At the r²SCAN with HSE06's shift level, amorphous Ge–Si–Se (10 at.% Ge, 37 at.% Si and 53 at.% Se) (remark: a learned potential made the glass; this method failed a lab check: Tauc gap, between like materials) shows a computed Tauc band gap of 1.84 eV. According to r²SCAN with HSE06's shift, amorphous tantalum lanthanum aluminum oxide (La/(Ta+La+Al) = 0.12, Al/(Ta+La+Al) = 0.11) (remark: a learned potential made the glass) has a computed Tauc band gap of 4.79 eV and a refractive index at a wavelength of 633 nm of 2.023. According to r²SCAN with HSE06's shift, amorphous Zr46La21Si17Ba16 oxide (remark: a learned potential made the glass) has a computed Tauc band gap of 5.36 eV and a refractive index at a wavelength of 633 nm of 1.959. According to r²SCAN with HSE06's shift, amorphous In–As–Se (6 at.% In, 34 at.% As and 60 at.% Se) (remark: a learned potential made the glass; this method failed a lab check: Tauc gap, between like materials) has a computed Tauc band gap of 1.52 eV. According to r²SCAN with HSE06's shift, amorphous bismuth lead oxide (Pb/(Bi+Pb) = 0.42) (remark: a learned potential made the glass) has a computed Tauc band gap of 2.81 eV and a refractive index at a wavelength of 633 nm of 2.395. At the r²SCAN with HSE06's shift level, amorphous As–Sb–Se (7 at.% As, 38 at.% Sb and 55 at.% Se) (remark: a learned potential made the glass; this method failed a lab check: Tauc gap, between like materials) shows a computed Tauc band gap of 1.27 eV. According to r²SCAN with HSE06's shift, amorphous Sb–Se–S (49 at.% Sb, 10 at.% Se and 41 at.% S) (remark: a learned potential made the glass; this method failed a lab check: Tauc gap, between like materials) has a computed Tauc band gap of 0.982 eV. At the r²SCAN with HSE06's shift level, amorphous Hf90Mg10 oxide (remark: a learned potential made the glass) shows a computed Tauc band gap of 5.42 eV and a refractive index at a wavelength of 633 nm of 2.082. According to r²SCAN with HSE06's shift, amorphous Ge–Te (39 at.% Ge and 61 at.% Te) (remark: a learned potential made the glass; this method failed a lab check: Tauc gap, between like materials) has a computed Tauc band gap of 0.399 eV. At the r²SCAN with HSE06's shift level, amorphous Ta42Te58 oxide (remark: a learned potential made the glass) shows a computed Tauc band gap of 3.89 eV and a refractive index at a wavelength of 633 nm of 2.140. According to r²SCAN with HSE06's shift, amorphous titanium lanthanum oxide (La/(Ti+La) = 0.31) (remark: a learned potential made the glass) has a computed Tauc band gap of 4.28 eV and a refractive index at a wavelength of 633 nm of 2.256. According to r²SCAN with HSE06's shift, amorphous aluminum hafnium tantalum oxide (Hf/(Al+Hf+Ta) = 0.35, Ta/(Al+Hf+Ta) = 0.27) (remark: a learned potential made the glass) has a computed Tauc band gap of 5.04 eV and a refractive index at a wavelength of 633 nm of 1.969. According to r²SCAN with HSE06's shift, amorphous Si75P11Mg8K6 oxide (remark: a learned potential made the glass) has a computed Tauc band gap of 7.23 eV and a refractive index at a wavelength of 633 nm of 1.473. According to r²SCAN with HSE06's shift, amorphous Si68Ge26P6 oxide (remark: a learned potential made the glass) has a computed Tauc band gap of 5.85 eV and a refractive index at a wavelength of 633 nm of 1.515. According to r²SCAN with HSE06's shift, amorphous germanium gallium oxide (Ga/(Ge+Ga) = 0.23) (remark: a learned potential made the glass) has a computed Tauc band gap of 4.14 eV and a refractive index at a wavelength of 633 nm of 1.707. At the r²SCAN with HSE06's shift level, amorphous As–Sb–Se–S (33 at.% As, 31 at.% Sb, 10 at.% Se and 26 at.% S) (remark: a learned potential made the glass; this method failed a lab check: Tauc gap, between like materials) shows a computed Tauc band gap of 0.981 eV.